Computed values

Crystal	Case	Theory	Remark	ΔE$_{rxn}$ for the ligand-uptake step [eV]
HfF$_{4}$(100) surface	reaction Hf(CH3COO)3* + F* + CH3COOH(g) → Hf(CH3COO)4* + HF(g) at a top Hf atom (originally bonded to 6 F), 1.52 nm^2 surface supercell	RPBE//r2SCAN+rVV10	not checked against measurements; a state may be metastable	1.86
CuCl$_{2}$(001) surface	reaction Cu(NMe2)* + Cl* + HNMe2(g) → Cu(NMe2)2* + HCl(g) at a top Cu atom (originally bonded to 4 Cl), 1.67 nm^2 surface supercell	HSE06-D3(BJ)//r2SCAN+rVV10	not checked against measurements; a lower magnetic state may exist; a state may be metastable; another spin state is close in energy; its electronic state is in doubt	1.17
fluorinated m-ZrO$_{2}$($\bar{1}$11) with 18.0 F/nm²	reaction Zr(CH3COO)3* + F* + CH3COOH(g) → Zr(CH3COO)4* + HF(g) at a top Zr atom (originally bonded to 6 F; already out on the surface, 6.4 Å from its lattice site), rebuilt surface structure, A$_{cell}$ = 1.33 nm²	rev-vdW-DF2//r2SCAN+rVV10	not checked against measurements; includes a rearrangement of the surface; the surface has many rebuilt forms, and lower ones may exist; the surface is metastable, as it has a lower form	0.17
α-AlF$_{3}$(01$\bar{1}$2) at the hexacoordinated surface site	reaction Al(CF3COO)2* + F* + CF3COOH(g) → Al(CF3COO)3* + HF(g) at a top Al atom (originally bonded to 6 F), 1.92 nm^2 surface supercell	RPBE//r2SCAN+rVV10	not checked against measurements; a state may be metastable	2.01
fluorinated bixbyite Y2O3(111), with 3.1 F per nm²	reaction Y(OCH3)* + F* + Si(CH3)3(OCH3)(g) → Y(OCH3)2* + SiF(CH3)3(g) at a top Y atom (originally bonded to 3 O and 3 F), 1.94 nm² cell	rev-vdW-DF2//r2SCAN+rVV10	not checked against measurements	0.01
InF$_{3}$(01$\bar{1}$2) surface	reaction In* + F* + Hdmae(g) → In(dmae)* + HF(g) (dmae = 2-dimethylaminoethoxide) at a top In atom (originally bonded to 6 F), 1.17 nm^2 surface supercell	HSE06-D3(BJ)//r2SCAN+rVV10	not checked against measurements	-0.80
CdF$_{2}$(111) surface	reaction Cd* + F* + SiI4(g) → CdI* + SiFI3(g) at a top Cd atom (originally bonded to 7 F), 1.50 nm^2 surface supercell	rev-vdW-DF2//r2SCAN+rVV10	not checked against measurements	-1.68
bare amorphous Al2O3	reaction Al* + CH3OH(g) → Al(OCH3)* + H* (on O) at a top Al atom (originally bonded to 3 O), 1.11 nm² cell	ωB97M-V//r2SCAN+rVV10	not checked against measurements; one patch of a glass that a learned potential made	-2.52
glassy ZrF$_{4}$	reaction Zr* + PMe3(g) → Zr(PMe3)* at a top Zr atom (originally bonded to 6 F), 1.39 nm^2 surface supercell	ωB97M-V//r2SCAN+rVV10	not checked against measurements; one site of one small amorphous model	-1.42
GaF$_{3}$(01$\bar{1}$2) (6-fold coordinated site)	reaction Ga* + TMEDA(g) → Ga(TMEDA)* (TMEDA = tetramethylethylenediamine) at a top Ga atom (originally bonded to 6 F), 2.01 nm^2 surface supercell	ωB97M-V//r2SCAN+rVV10	not checked against measurements	-3.32
YF$_{3}$(010) with an extra YF$_{3}$ formula unit	reaction Y(CH3)2* + F* + Al(CH3)3(g) → Y(CH3)3* + AlF(CH3)2(g) at the added Y atom (originally bonded to 6 F), 1.66 nm^2 surface supercell	ωB97M-V//r2SCAN+rVV10	not checked against measurements	1.10
CuBr(110) surface	reaction Cu(PMe3)* + PMe3(g) → Cu(PMe3)2* at a top Cu atom (originally bonded to 3 Br), 1.78 nm^2 surface supercell	ωB97M-V//r2SCAN+rVV10	not checked against measurements; a state may be metastable; the whole slab distorted, so it may not be the real surface	-1.03
clean rutile TiO$_{2}$(110) surface	reaction Ti(SCH3)* + CH3SH(g) → Ti(SCH3)2* + H* (on O) at a top Ti atom (originally bonded to 5 O), 1.15 nm^2 surface supercell	r2SCAN+rVV10	not checked against measurements; a state may be metastable; sensitive to the slab's thickness	-0.39
SnF$_{4}$(001) surface	reaction Sn(SCH3)3* + F* + CH3SH(g) → Sn(SCH3)4* + HF(g) at a top Sn atom (originally bonded to 6 F), 1.65 nm^2 surface supercell	HSE06-D3(BJ)//r2SCAN+rVV10	not checked against measurements; a state may be metastable	-0.23
MnCl$_{2}$(10$\bar{1}$4) surface	reaction Mn(HCOO)* + Cl* + HCOOH(g) → Mn(HCOO)2* + HCl(g) at a top Mn atom (originally bonded to 5 Cl), 1.58 nm^2 surface supercell	HSE06-D3(BJ)//r2SCAN+rVV10	not checked against measurements	0.23
amorphous HfOF2	reaction Hf(C2H5)* + F* + Zn(C2H5)2(g) → Hf(C2H5)2* + ZnF(C2H5)(g) at a top Hf atom (originally bonded to 6 F), 1.39 nm² cell	r2SCAN+rVV10	not checked against measurements; a state may be metastable; one site of one small amorphous model	0.88